Simulation summary

HSE06 predicts that Rh6Zn3Al2Ga [Cmmm] has a calculated Eg of 0.00 eV.
PBE0 predicts that Cu2CdIn2Se5 [Cm] (biaxially strained by +0.8% in the (001) plane) has a calculated Eg of 1.24 eV.
HSE12 gives Pt2Ga2Sn [P-3m1] a calculated Eg of 0.00 eV.
r²SCAN+rVV10 predicts that Co8Ru [I4/mmm] has a calculated Eg of 0.00 eV.
HSE06 gives Cd2Hg2S3Te [Pmmm] a calculated Eg of 0.00 eV.
PBEsol+DMFT predicts that RbMnS2 [I-4m2] (remark: not the ground state) has a calculated Eg of 0.00 eV.
r²SCAN+D3(BJ) predicts that C12H12N2Te2 [P-1] (+3% [001] uniaxial strain, lateral dimensions fixed) has a calculated Eg of 1.58 eV.
M06-HF gives CsAu2As [Cmcm] a calculated Eg of 5.86 eV.
r2SCAN gives Sr2GeO4 [I4/mmm] a calculated Eg of 3.44 eV.
HSE06 gives SrCa2Sc4O9 [R32] a calculated Eg of 5.59 eV.
HSE12s gives Pd3IrGe4 [C2/m] (on the lattice of Co3IrGe4) a calculated Eg of 0.00 eV.
PBEsol predicts that BaPb2Hf3O9 [Cmmm] has a calculated Eg of 3.08 eV.